Simulation summary

* amorphous In-Zn oxide (In:Zn = 2:1), O atom (bonded to 4 In at 2.15 to 2.30 Å), defect-free, quenched sample 8: LAK on r2SCAN geometries (remark: such values missed their lab check; a learned potential made the glass; the sign means little, as η is near 1) nuclear quadrupole coupling constant C_Q of ¹⁷O -2.03 MHz
* orthorhombic Sb2Se3, platinum interstitial: r2SCAN+rVV10 (remark: this charge state isn't settled) shortest Pt–Sb bond length, q = +4 2.54 angstrom, shortest Pt–Se bond length, q = +2 2.46 angstrom, shortest Pt–Se bond length, q = 0 2.42 angstrom, shortest Pt–Se bond length, q = -2 2.53 angstrom, shortest Pt–Se bond length, q = -4 2.53 angstrom
* reactant complex (RC) for the ligand-exchange reaction WH2Br3 + AlH3 → WH3Br2 + AlH2Br in the gas phase, doublet: ωB97X-D3(BJ) scissile W–Br bond distance 2.40 angstrom, Mayer bond order of the reaction's scissile W–Br bond 1.20, scissile Al–H bond distance 1.78 angstrom, Mayer bond order of the reaction's scissile Al–H bond 0.36, r(W–H) for the bond made in the reaction 1.79 angstrom, Mayer bond order for the tungsten–hydrogen bond established in the course of the reaction 0.57
* bare WC(0001), ending in W, ordered monolayer of the phosphonic acid C6H7O3P (R-PO(OH)2 → RPO3H* + ½ H2, R = phenyl): r2SCAN+rVV10 on rev-vdW-DF2 geometries (remark: not checked against measurements; a small difference, which magnifies errors) ΔE per added molecule (3.42 → 3.90 molecules/nm², ΔE < 0 favorable) -4.8 eV, ΔE per added molecule (3.90 → 4.55 molecules/nm², ΔE < 0 favorable) -5.0 eV
* InAl3As4 (P-43m, cubic), potassium atom occupying an indium lattice site, an ordered alloy: DFT-HSE06 transition level ε(1+/0) measured from the VBM 0.44 eV, transition level ε(1+/0) measured down from the CBM 1.71 eV, transition level ε(0/1−) measured from the VBM 0.81 eV, transition level ε(0/1−) measured down from the CBM 1.34 eV, transition level ε(1−/2−) measured from the VBM 1.16 eV, transition level ε(1−/2−) measured down from the CBM 0.99 eV
* a single Fe adatom at a close-packed step of Cu(100): r2SCAN+rVV10 E_step − E_terrace (adatom at the lower step edge) -0.517 eV
* hydroxylated α-Al2O3 (0001) with a bridging OH density of 15.3 nm⁻², reaction O-Zr(NMe2)3* + H2O → O-Zr(NMe2)2(OH)* + HNMe2 (co-reactant's ligand exchange; following O-H* + Zr(NMe2)4 → O-Zr(NMe2)3* + HNMe2; the grafted Zr is bonded to one O and two OH of the surface), 1.37 nm² cell: HSE06-D3(BJ)//r2SCAN+rVV10 (remark: r2SCAN+rVV10 missed its lab check on barriers; a lower path may exist) activation energy barrier relative to an intermediate state 0.61 eV, ΔE‡ relative to separated reactants -0.34 eV, reverse activation barrier from an intermediate 0.63 eV, largest energy rise from any state to any later state along the reaction coordinate, including product desorption 0.61 eV
* amorphous gallium zinc oxide with an atomic Ga:Zn ratio of 1:2, Ga atom (bonded to 4 O at 1.82 to 1.86 Å) (the lower in coupling of 2 such), defect-free, quenched sample 7: LAK on r2SCAN geometries (remark: such values missed their lab check; a learned potential made the glass) nuclear quadrupole coupling constant C_Q of ⁷¹Ga 9.0 MHz